Calculated properties

gaseous SiCl2(SMe2), name: dichloro(dimethyl sulfide)silicon
functional: ωB97M-V//ωB97X-D3(BJ)
Si 3p character of the added electron's orbital in the dissociated anion: 84 %
Cl 3p character of the added electron's orbital in the dissociated anion: 12 %
⟨r²⟩^(1/2) of the extra electron's orbital in the dissociated anion: 1.9 Å